Crystal	Space group	Theory	Result	experimental value
VBa2KO5	I4/mcm, No. 140	r2SCAN	density 4.66 g/cm³; E_compound − E_competing phases 58 meV/atom; E_coh 5.44 eV/atom	-
GaNiLa	P4/nmm, No. 129	PBEsol	density 7.22 g/cm³; E_compound − E_competing phases 46 meV/atom; total density of states (TDOS) at EF 0.78 per eV per atom	-
TcMo2In17SbO36	P1, No. 1	r2SCAN	density 7.00 g/cm³; E_compound − E_competing phases 38 meV/atom; E_coh 4.69 eV/atom	-
HfNb2C3	Immm	r2SCAN	density 9.54 g/cm³; E_compound − E_competing phases 3 meV/atom; E_coh 7.81 eV/atom; total density of states (TDOS) at EF 0.29 per eV per atom	-
Be(NO3)2	I-42d	r²SCAN+rVV10	density 1.19 g/cm³; E_compound − E_competing phases 15 meV/atom; E_coh 4.23 eV/atom	-
Sb2O3	R-3c, No. 167	r2SCAN	density 4.33 g/cm³; E_compound − E_competing phases 98 meV/atom; E_coh 4.03 eV/atom	Sb2O3 (phase not stated): cohesive energy = 4.14 eV per atom (heats of formation); Sb2O3 (valentinite, Pccn): density = 5.8292 g/cm³ (298 K, X-ray diffraction)
Ba2InTaO6	Fm-3m	r2SCAN	density 7.73 g/cm³; E_compound − E_competing phases -71 meV/atom; E_coh 6.13 eV/atom	-
Be3SiO	C2/c	r²SCAN+rVV10	density 2.06 g/cm³; E_compound − E_competing phases 381 meV/atom; E_coh 4.69 eV/atom	-
Sc4Al2O9	P-3c1	r2SCAN	density 3.96 g/cm³; E_compound − E_competing phases 80 meV/atom; E_coh 6.84 eV/atom	-
Al2Be3C3	Cm, No. 8	r2SCAN	density 2.72 g/cm³; E_compound − E_competing phases 106 meV/atom; E_coh 5.33 eV/atom	-
PdF4	Fdd2, No. 43	r²SCAN+rVV10	density 5.03 g/cm³; E_compound − E_competing phases -106 meV/atom; E_coh 2.99 eV/atom	-
HfThO4	P2/c, No. 13	r2SCAN	density 9.68 g/cm³; E_compound − E_competing phases 48 meV/atom; E_coh 7.90 eV/atom	-